{"formula": "BaLa4Si3O13", "sg": "P63", "xc": "r2SCAN", "n_o": 1.888, "refractive index for light polarized along the c axis": 1.861}